{"formula": "KNbO3 (perovskite)", "case": "(111)-oriented film under 0% biaxial strain, space group R3m, pseudocubic axes with a ≤ b ≤ c, single domain, 0 K, constant strain", "xc": "LDA", "remark": "the same calculation in r2SCAN+rVV10 missed its lab check; functionals give different space groups; seems to include a switch that may be irreversible; the cell is polar, so this may be a frozen ferroelectric's response", "through-thickness large-signal dielectric constant κ for a ±1 MV/cm field swing": 197, "through-thickness polarization induced by a 1 MV/cm field (polarity with the weaker response) [μC/cm²]": 9.10, "stored energy density at an out-of-plane field of 1 MV/cm in the stiffer direction [J/cm³]": 4.96}
{"formula": "reconstruction of clean monoclinic HfO2(001) in which 2 F were then put in place of O at 2.8 per nm²", "case": "recoil ejection of HfF3 from the surface, 30.52 eV outward normal kick, whole HfF3 moiety with shared ligands, anchored by 4 Hf-O and 3 F-Hf bonds, Hf 1.60 Å below the highest atom, 1.06 nm² cell, 0 K, 1 trajectory", "xc": "r2SCAN molecular dynamics", "net spin moment inside the atomic spheres of the HfF3 at 92.49 fs [μ_B]": 0.00, "net spin moment inside the atomic spheres of the HfF3 at 109.76 fs [μ_B]": 0.00, "net spin moment inside the atomic spheres of the HfF3 at 129.3 fs [μ_B]": 0.00, "net spin moment inside the atomic spheres of the HfF3 at 148.64 fs [μ_B]": 0.00, "net spin moment inside the atomic spheres of the HfF3 at 173.13 fs [μ_B]": 0.00, "net spin moment inside the atomic spheres of the HfF3 at 197.13 fs [μ_B]": 0.00}
{"formula": "amorphous 3:2:1 indium-gallium-zinc oxide", "case": "O atom (bonded to 2 In, 1 Ga and 1 Zn; to 1 In, 1 Ga and 1 Zn without the defect; 2.61 Å from the defect) at interstitial H (charge +1; as a hydroxyl; nearest metals Zn at 2.4 Å, In at 2.5 Å, Zn at 2.5 Å, Ga at 2.6 Å and Zn at 2.7 Å)", "xc": "LAK on r2SCAN geometries", "remark": "such values missed their lab check; a learned potential made the glass", "nuclear quadrupole coupling constant C_Q of ¹⁷O [MHz]": -4.06}
{"formula": "amorphous 5:1:3 indium-gallium-zinc oxide", "case": "O atom (neighbours Ga at 1.81 Å (which has 4 O), In at 2.10 Å (6 O), In at 2.27 Å (5 O); 3.37 Å from the defect) at an O vacancy (charge 0; the missing O was bonded to 4 In; nearest metals In at 1.8 Å, In at 1.9 Å, In at 1.9 Å, In at 3.6 Å and In at 3.7 Å), spectrum broadened by 1 eV, photon energies calibrated using the experimental ZnO peak", "xc": "r2SCAN with a full core hole", "remark": "such values missed their lab check; a learned potential made the glass", "O K-edge absorption onset at a cross section of 0.25 Mb [eV]": 531.67, "O K-edge XAS centroid (528–548 eV) [eV]": 538.41, "position of the 1st of 2 absorption peaks at the O K edge [eV]": 533.6, "energy of the 2nd of 2 peaks in the O K-edge XANES [eV]": 537.9}
{"formula": "Cu diffusion along the Σ11 symmetric tilt grain boundary of fcc Al with boundary plane (113) and tilt axis [1-10]", "xc": "r2SCAN", "remark": "this method missed its lab check", "Q along [1-10] (formation + migration) [eV]": 1.07, "Q along [33-2] (formation + migration) [eV]": 1.35, "minimum activation energy over directions, referenced to bulk diffusion [eV]": -0.31, "segregation-corrected activation energy difference, Qgb + E_seg − Q_bulk (easiest direction) [eV]": -0.36}
{"formula": "amorphous 1:3:6 indium-gallium-zinc oxide", "case": "Zn atom (bonded to 4 O; 3.61 Å from the defect) at interstitial H (charge -1; as H on metal; nearest metals Zn at 1.6 Å, In at 2.2 Å, Zn at 2.6 Å, Ga at 2.7 Å and Ga at 3.1 Å)", "xc": "HSE06 on r2SCAN geometries", "remark": "such values missed their lab check; a learned potential made the glass; usually not the lowest form at this charge; includes a lasting rearrangement of the glass", "⁶⁷Zn quadrupole coupling C_Q (eQV_zz/h) [MHz]": 21.6}
{"formula": "one Nb atom on free-standing monolayer 1H-MoS2 with Re in place of one Mo", "xc": "HSE06+rVV10 on r2SCAN+rVV10 geometries", "remark": "the same calculation in r2SCAN+rVV10 missed its lab check", "energy of the transition state for crossing the sheet, with the free atom as zero [eV]": -2.67, "transition-state energy of through-layer migration, adatom on the pristine layer as reference [eV]": 0.02}
{"formula": "H_i in the interfacial region of Si2N2O on Si(001)", "case": "bonded to 2 Si (charge +1) or 1 Si (charge -1), 1.3 Å into Si from interface 2", "xc": "HSE06", "remark": "one site in one model; a metastable level; this method missed its lab check", "(+1/0) charge transition level above the Si VBM [eV]": 0.86, "(+1/0) charge transition level below the CBM of Si [eV]": 0.26, "(+1/0) charge transition level above the a-Si2N2O VBM [eV]": 2.65, "depth of the (+1/0) defect level below the conduction band edge of amorphous Si2N2O [eV]": 2.36, "(0/-1) charge transition level above the Si VBM [eV]": 0.57, "(0/-1) charge transition level below the CBM of Si [eV]": 0.56}
{"formula": "hafnon (hafnium silicate)", "case": "Mn-for-Hf substitution (Mn_Hf), charge 0, spin 3/2, about C2v symmetry, nucleus: O with 1 Si at 1.65 Å, 1 Mn at 1.92 Å and 1 Hf at 2.37 Å, 1.92 Å from the atom with the most spin, mean of 2 alike", "xc": "DD-PBE0 on HSE06 geometries", "isotropic ¹⁷O HFCC [MHz]": 3.00, "¹⁷O anisotropic hfi parameter (A∥ − a)/2 [MHz]": 3.19, "¹⁷O nuclear quadrupole coupling e²Qq/h [MHz]": -5.45, "integrated spin magnetization in the atom's Voronoi volume [electrons]": -0.006}
{"formula": "NaCl", "sg": "Fm-3m", "case": "in shear on (110) along [1-10], other stresses relaxed", "xc": "RPBE", "remark": "not checked against measurements; in r2SCAN an instability sets in before the peak", "engineering shear strain at peak shear stress [%]": 21}
{"formula": "clean cubic TaN(100) in a distorted geometry", "case": "Zr atom (bonded to 3 N and 5 C, and to N of the surface) of intact adsorbed ZrCp(NMe2)3, coverage 0.65 × 10¹⁴ cm⁻²", "xc": "r2SCAN on r2SCAN+rVV10 geometries", "remark": "the thin slab distorts; the surface is metastable, as it has a lower form", "ground-state q_Bader(Zr) [e]": 2.20, "Bader charge on Zr in the core-hole state, including the charge of the hole [e]": 1.81, "Bader electrons gained by the adsorbate upon core-hole creation (overestimates the charge transfer)": 1.22}
{"formula": "Ti2CN", "sg": "I41/amd, no. 141", "case": "Na-for-Ti substitution (Na_Ti), chemically ordered alloy", "xc": "optB86b-vdW on r2SCAN geometries", "remark": "not checked against measurements", "dissolution energy of Na with elemental bulk Na and Ti as reference states [eV]": 4.95}
{"formula": "amorphous In-Ga-Zn oxide (In:Ga:Zn = 1:4:1)", "case": "O atom (bonded to 3 Ga; 3.25 Å from the defect) at interstitial H (charge -1; as a hydroxyl; nearest metals Ga at 2.4 Å, Ga at 2.5 Å, Ga at 2.6 Å, Ga at 3.0 Å and In at 3.1 Å)", "xc": "HSE06 on r2SCAN geometries", "remark": "such values missed their lab check; a learned potential made the glass; metals trap two of the electrons, and in HSE06 such forms are almost never as stable as charge +1", "nuclear quadrupole coupling constant C_Q of ¹⁷O [MHz]": 6.76}
{"formula": "adsorbate-free hexagonal La2O3(0001) surface", "case": "ligand transfer O* + SF4 → O-SF3* + F*, which hands F to a top La atom (originally bonded to 6 O), surface area of 1.20 nm² per cell", "xc": "ωB97M-V//r2SCAN+rVV10", "remark": "not checked against measurements", "barrier height measured from the adsorbed state [eV]": 0.01, "TS energy relative to separated reactants [eV]": -1.28, "Ea,rev [eV]": 0.55}
{"formula": "bare W(110)", "case": "surface W atom (bonded to H and 10 W, and to C of the adsorbate; level with the adsorbate-free surface's top heavy atom; one of 5 alike) beside the adsorbed product of the step AlMe* → Al* + Me* (earlier: AlMe3 monomer dissociates at its bond to Me, then the fragment gives Me to the face), coverage 0.88 per nm²", "xc": "RPBE ΔSCF on r2SCAN+rVV10 geometries", "remark": "its lab check passed, but had no case like this; the product may have lower forms", "BE(W 4f7/2) relative to the Fermi edge with single-line experimental calibration [eV]": 31.23, "W 4f7/2 binding energy shift relative to the substrate peak [eV]": -0.16}
{"formula": "pristine Ge(001)(2×1)", "case": "gain peak (mostly the Ge-H stretch of GeH bonded to three Ge) in the infrared difference spectrum (after less before, reacting groups only, field normal to the surface, 20 cm-1 line width) of the step AsH3(g) → AsH2* + H* (at the two atoms of one dimer (bare Ge and bare Ge)), in-plane cell area of 2.6 nm²", "xc": "r2SCAN+rVV10", "remark": "the product may have lower forms", "ω_harm [cm^-1]": 2053}
{"formula": "the reaction AlH3(N(CH3)3)* → AlH2(N(CH3)3)* + H* on Al/Ni-terminated NiAl(110) precovered with 1.2 iPr-amd per nm²", "case": "1.64 nm² cell, iPr-amd: N,N'-diisopropylacetamidinate", "xc": "harmonic transition-state theory on optB88-vdW//rev-vdW-DF2", "remark": "the same calculation in rev-vdW-DF2 missed its lab check on clean surfaces' barriers; may be too fast, as any rise to the separated fragments isn't counted", "log₁₀ of the forward rate constant kf (s⁻¹) at 200 °C": 11.1, "log₁₀ of the forward rate constant kf (s⁻¹) at 300 °C": 11.5, "log₁₀ of the forward rate constant kf (s⁻¹) at 400 °C": 11.7, "log10 of the reactive sticking probability at 300 °C, assuming no blocking by the layer": 0.0}
{"formula": "amorphous In-Ga-Zn oxide (In:Ga:Zn = 2:1:3)", "case": "In atom (bonded to 6 O at 2.10 to 2.44 Å), defect-free, quenched sample 7", "xc": "r2SCAN", "remark": "such values missed their lab check, which had only other elements; a learned potential made the glass", "quadrupole coupling constant C_Q of ¹¹⁵In [MHz]": 186, "asymmetry parameter η of the electric field gradient tensor": 0.61}
{"formula": "reaction MoHCp(CO)3* → MoH(cyclo[CCHCHCHCH])(CO)3* + H* on Mo(110) precovered with 1.7 (Cp) per nm²", "case": "in-plane cell area 1.75 nm²", "xc": "rev-vdW-DF2", "remark": "this method missed its lab check on clean surfaces' barriers; an adsorbed state may be short-lived; it may split as it lands; the barrier may be too high, as the path starts above the reactants' lowest state", "activation energy from the adsorbed reactant [eV]": 1.83}
{"formula": "amorphous oxide of Ga and Zn in the atomic ratio 1:1", "case": "Ga atom (bonded to 4 O at 1.81 to 1.87 Å), pristine structure from quench run 4", "xc": "r2SCAN", "remark": "such values missed their lab check; a learned potential made the glass", "nuclear quadrupole coupling constant C_Q of ⁷¹Ga [MHz]": 7.2, "asymmetry parameter η of the electric field gradient tensor": 0.72}
{"formula": "Br-doped HfS2 (P3̅m1), 5.56% Br_S, 1.7×10²¹ cm⁻³", "case": "ordered uncharged dopants in a bulk layered crystal, r2SCAN+rVV10-optimized lattice of the undoped material, spin-orbit effects ignored", "xc": "TASK on r2SCAN+rVV10 geometries", "remark": "the same calculation in HSE06 missed its lab check", "optical effective mass m*_opt from rigidly filling the undoped host's conduction band with as many electrons [m_0]": 0.733, "unscreened plasma energy Ep for an equal density of conduction electrons in the frozen band structure of the undoped crystal [eV]": 1.76}
{"formula": "Hf0.25Zr0.75O2 + 12.5 at.% Al (cation basis), orthorhombic Pbca, antipolar, with 3.12% of O sites empty to balance the dopant charge", "case": "fully relaxed, single Zr21Hf7Al4O62 SQS", "xc": "r2SCAN", "remark": "not checked against measurements", "shortest cell edge in the pseudocubic setting [Å]": 5.018, "median of the three pseudocubic lattice parameters [Å]": 5.060, "pseudocubic long-axis length [Å]": 5.182}
{"formula": "C on Si's site with added H near the interface of nitrided SiO2 on the polar faces of 4H-SiC", "case": "0.7 Å into 4H-SiC from interface 1, Si face (0001) of 4H-SiC against nitrided SiO2", "xc": "r2SCAN", "remark": "one site in one model; not checked against measurements", "energy released on binding a free H atom, with the defect in charge state -1 both before and after [eV]": 3.49, "H binding energy relative to the gas-phase atom (positive when bound, electron chemical potential at the 4H-SiC CBM) [eV]": 3.49}
{"formula": "gas-phase reaction Hf(MeCp)2(CH3)2 + cyclo[CH2SiH2CH2SiH2] → Hf(CH2SiH2CH2SiH2(cyclo[CHCHCHCHC(CH3)]))(MeCp)(CH3)2", "case": "second reactant: a molecular model of a carbosilane ring of two Si; surface modeled: a low-k organosilicate", "xc": "PW6B95-D3(BJ)//ωB97X-D3(BJ)", "remark": "not checked against measurements; another of the model's groups binds in the highest saddle, which may lie too low; part of the path wasn't followed, so the barrier may be higher", "enthalpy barrier at 298 K with respect to the free reactants on the singlet potential energy surface [kJ/mol]": 194.2}